LAK on r²SCAN geometries gives a Zn atom (bonded to 5 O at 1.90 to 2.40 Å) in amorphous oxide of Ga and Zn in the atomic ratio 1:2 (defect-free, quenched sample 1) (remark: such values missed their lab check; a learned potential made the glass) a quadrupole coupling C_Q of ⁶⁷Zn of -22.7 MHz.
rev-vdW-DF2 on r²SCAN+rVV10 geometries gives one Ir atom on free-standing monolayer 1H-MoS2 with a 21.8° tilt boundary of pentagons and heptagons, with S-S bonds (remark: not checked against measurements; the path didn't fully converge; a trap on the path costs more to leave; assumes that the spin changes freely; leaving the opening costs more) a barrier to pass through the sheet from where it lands of 0.68 eV.
transition-state theory on RPBE//r²SCAN+rVV10 gives the reaction H2O → OH* + H* (dissociative adsorption) on bare Mo(110) facet (1.12 nm² cell) (remark: r2SCAN+rVV10 missed its lab check on barriers) a log10 of the rate constant of crossing the barrier in s⁻¹ (from the adsorbed state, 100 °C) of 7.3, a log10 of the rate constant of crossing the barrier in s⁻¹ (from the adsorbed state, 200 °C) of 8.3, a log10 of the rate constant of crossing the barrier in s⁻¹ (from the adsorbed state, 300 °C) of 9.0 and a log10 of the rate constant of crossing the barrier in s⁻¹ (from the adsorbed state, 400 °C) of 9.4.
r²SCAN+rVV10 with spin–orbit coupling predicts that the Ge vacancy in free-standing puckered monolayer GeS (remark: such values missed their lab check) has a transition level above valence band (+1/0) of -0.29 eV, a transition level below conduction band (+1/0) of 2.25 eV, a transition level relative to the vacuum level (+1/0) of -5.63 eV, a transition level above valence band (0/-2) of 1.33 eV, a transition level below conduction band (0/-2) of 0.62 eV and a transition level relative to the vacuum level (0/-2) of -4.00 eV.
r²SCAN + T-matrix and Boltzmann transport predicts that $\mathrm{N_{O}}$ in rutile SnO$_{2}$ (P4$_{2}$/mnm) (neutral, 1 unpaired electron, 1e20 defects/cm³) (remark: this method missed its lab check; leaves out scattering by the defect's spin or reorientation) has a lattice thermal conductivity at 300 K (perpendicular to c) of 39.4 W/(m K) and a lattice thermal conductivity at 300 K (along c) of 58.0 W/(m K).
ωB97M-V/SMD//B3LYP-D4 with no outer waters and a literature proton hydration energy predicts that the equilibrium [Ge(HPO$_{4}$)(OH)$_{3}$]⁻(aq) + H$_{2}$O ⇌ [Ge(HPO$_{4}$)(OH)$_{4}$]²⁻(aq) + H⁺(aq) (ligand, in any protonation state: phosphate) (remark: this method missed its lab check; the method's mean absolute error on like measurements is 4.1 log units) has a pKa at 25 °C of 6.6 and a standard Gibbs energy of reaction at 25 °C of 37.8 kJ/mol.
DD-PBE0 on HSE06 geometries predicts that Zr on Al's site in alpha-Al2O3 (R-3c) (charge 0, spin 1/2, about C1 symmetry, nucleus: Al with 6 O at 1.84 to 1.97 Å, 3.57 Å from the atom with the most spin) (remark: the sign means little, as η is near 1) has a quadrupole coupling eQVzz/h of ²⁷Al of 2.58 MHz.
G0W0@PBEsol on r²SCAN+rVV10 geometries gives the rock-salt phase of MgO ((001) film clamped to the lattice of NbN, space group I4/mmm) (remark: not checked against measurements) a calculated band gap of 6.80 eV.
scalar-relativistic LDA gives an isolated system of one neutral gallium atom and one neutral zirconium atom (lowest electronic state found, relative to the separate atoms) (remark: not checked against measurements) an interaction energy (0.3 Å apart) of 7937.8 eV, an interaction energy (0.35 Å apart) of 5344.9 eV, an interaction energy (0.4 Å apart) of 3709.5 eV, an interaction energy (0.45 Å apart) of 2641.7 eV, an interaction energy (0.5 Å apart) of 1943.7 eV and an interaction energy (0.6 Å apart) of 1062.9 eV.
HSE06 on r²SCAN geometries gives an In atom (neighbours O at 2.10, 2.11, 2.12, 2.20, 2.30 and 2.39 Å; nearest metal In at 3.15 Å; 5.21 Å from the defect) at an O vacancy (charge +1; the missing O was bonded to 3 In; nearest metals In at 1.7 Å, In at 2.1 Å, In at 2.7 Å, In at 3.0 Å and In at 3.5 Å) in amorphous InGaZnO_x (In/Ga/Zn molar ratio 10/1/1) (remark: not checked against measurements; a learned potential made the glass; the structure isn't a minimum in HSE06; this method's Ga and In couplings were 30 to 70% too small in two measured radicals; the isotropic part lacks core polarization; this form is never the stable one in HSE06) an isotropic ¹¹⁵In hyperfine coupling of 58.4 MHz, a principal ¹¹⁵In hyperfine value (smallest in size) of 55.9 MHz, a principal ¹¹⁵In hyperfine value (middle in size) of 56.3 MHz and a principal ¹¹⁵In hyperfine value (largest in size) of 62.9 MHz.
r²SCAN on r²SCAN+rVV10 geometries predicts that the adsorbed product of the step O-H* + MoCl5 → O-MoCl4* + HCl on α-cristobalite SiO2(101) with 4.9 single silanols per nm² (coverage 0.61 per nm²) (remark: the product may have lower forms) has a shift of the vacuum level by the adsorbate (relative to the adsorbate-free surface) of 0.10 eV.
DD-PBE0 predicts that an O$_{2}$_i molecule in a-In-Ga-Zn-O at an In:Ga:Zn atomic ratio of 1:4:1 (at a site beside a void where it rests at charge 0 as a triplet O2 molecule, with O bonded to Zn at 2.37 Å, and O bonded to Zn at 2.50 Å, Fermi level at the conduction band minimum, against O2 gas) (remark: a learned potential made the glass; not checked against measurements, and a related check on crystals missed; without dispersion; one site in one model) has a formation energy (charge 0) of 0.86 eV, a formation energy (charge -1) of -0.60 eV and a formation energy (charge -2) of -1.36 eV.
ωB97M-V//ωB97X-D3(BJ) predicts that the gas-phase dissociative ionization e⁻ + SbF5 → SbF4 + F⁺ + 2 e⁻ (remark: not checked against measurements) has a thermochemical threshold energy at 0 K of 21.57 eV.
HSE gives F on O's site in amorphous InGaZnO4 (cooled at 3 K/ps) (at an O site originally bonded to In at 2.06 Å, In at 2.09 Å, In at 2.10 Å) (remark: a learned potential made the glass; not checked against measurements; one site in one model) a transition level below conduction band (+1/-1) of -0.31 eV.
ωB97M-V//ωB97X-D3(BJ) predicts that the gas-phase dissociation CrOCl⁺ → CrO⁺ + Cl (remark: not checked against measurements; a ground state's spin is unsure) has a dissociation energy at 0 K of 3.08 eV.
LDA on r²SCAN+rVV10 geometries predicts that an unsupported 6-cation-layer (100) slab cleaved from ferroelectric o-HfO$_{2}$ (Pca21) (polar axis c, 1×2 cell, bare, doped with 2 Gd for Hf and 1 O vacancy per 51 Å² cell, dopants in the outermost cation layer) (remark: the same calculation in r2SCAN+rVV10 missed its lab check; the doped film is only metastable; the doped film is only metastable with the dopants in the middle) has a segregation energy from the film's middle (negative if favorable) of -0.735 eV per Gd.